DFT results

We ran PBE on rhombohedral ordered InAl0.5Ga0.5O3 in R3, rhombohedral (remark: doubtful: it includes the strain energy of another functional's geometry) and found that its formation energy is -1.92 eV/atom.

We ran PW91 on Al replacing Ge in a sheet of GeSe (25% Al substitution) and found that its work function is 4.01 eV.

When an atomically thin sheet of monoclinic GaTe (number of layers: 2) is calculated with PBE+D3, the ionization energy is 4.88 eV. When GaTe (C2/m) is measured, the ionisation energy is 4.95 eV.

We ran LDA on monoclinic NaLaZn2Cd2P4 in Pm, monoclinic (remark: doubtful: it includes the strain energy of another functional's geometry) and found that its formation energy is -0.48 eV/atom.

We ran r2SCAN on the (10-10) surface of h-ZrRuP in P-62m (22.2 Å film) (remark: doubtful: it includes the strain energy of another functional's geometry) and found that its surface energy is 2.38 J/m2.

When a neutral Te-site vacancy in trigonal WTaSe3Te in P3m1, trigonal (24-atom host supercell, chemical potentials taken from the elemental phases) is calculated with vdW-DF-cx (remark: doubtful: it includes the strain energy of another functional's geometry), the formation energy is 1.80 eV.

When the (11-20) surface of rhombohedral ordered Ga0.5Al0.5Sb in R3m, rhombohedral (d_slab = 6.5 Å) is calculated with PBEsol, the work function is 4.82 eV.

When LaZnO2 in P4/mmm is calculated with LDA, the density of states within about 0.4 eV of the Fermi level is 0.262 states/eV per atom.

When tetragonal InGa2N3 in I-4m2, tetragonal is calculated with PBEsol, the lattice constant a is 3.282 Å and the lattice constant c is 14.07 Å.

We ran PBE on the (11-20) surface of rhombohedral ordered Zr0.5Ti0.5N in R-3m, rhombohedral (d_slab = 7.8 Å) (remark: doubtful) and found that its density of states within about 0.2 eV of the Fermi level is 0.499 states/eV per atom.

When the (010) surface of monoclinic Li2LuBiS4 in C2/m, monoclinic (d_slab = 5.8 Å) is calculated with PBEsol, the ionization energy is 4.78 eV.

When AuInTe2 in P3m1 is calculated with PET-OMat-S (machine-learned potential), the elastic constant C44 is 4.54 GPa.